First-principles data

The (110) surface of Li2MgIn (space group Fm-3m) (7.0 Å film) was studied in HSE12s+SOC, where its calculated electronic band gap equals 0.00 eV. The (110) facet of Co5Ga4Al (space group P4/mmm) (slab thickness = 6.0 Å) was studied in LDA (remark: doubtful: it includes the strain energy of another functional's geometry), where its specific surface energy equals 2.18 J m⁻². Within r2SCAN, Au substituting for Se (4-fold site) in Bi2Se3O10 (space group C2/c) (1 in 6) is found to have a substitution energy E_sub of 6.15 eV. A neutral Cu interstitial in Cs2Cu3HfF12 (space group R-3m) (36-atom cell, from the pure elements) was studied in SevenNet-l3i5 (machine-learned potential) (remark: not the ground state), where its defect formation energy equals 0.98 eV. Li4Si2SeS5 (space group Cm) was studied in PET-OMAD-S (machine-learned potential), where its polycrystalline transverse sound velocity equals 2.651 km/s and its Debye temperature ΘD from the average sound velocity equals 326.4 K. The (010) facet of beta-AgGaO2 (slab thickness = 10.6 Å) was studied in PBEsol, where its EA equals 5.96 eV. Silicon substituting for carbon (Si(C)) in Ti3CN2 (space group P21/m) (sublattice concentration 1/4) was studied in SG4, where its electronic DOS in a window of about ±0.4 eV centered on the Fermi energy equals 0.387 states/eV per atom. Within OFR2, a neutral Sn-on-Au antisite in Pd2AuSn4 (space group R-3m) (28-atom cell) is found to have an electronic DOS in a window of about ±0.4 eV centered on the Fermi energy of 0.355 states/eV per atom. The (311) facet of L12 Fe3Ge (slab thickness = 5.4 Å) was studied in HSE06, where its magnetic moment equals 2.13 μB/atom. Within r2SCAN+rVV10, an atomically thin sheet of TiMnS4 (space group P2/m) (2-layer stack) is found to have an electron work function of 5.90 eV. The (001) surface of VGa2Al8 (space group P-1) (6.9 Å film) was studied in LDA, where its electronic DOS in a window of about ±0.2 eV centered on the Fermi energy equals 0.550 states/eV per atom. The (100) surface of CrRu3 (space group Imm2) (8.0 Å film) was studied in r2SCAN+rVV10 (remark: doubtful: a missing or small moment may come from starting with too little spin, or none), where its electronic DOS in a window of about ±0.2 eV centered on the Fermi energy equals 1.125 states/eV per atom.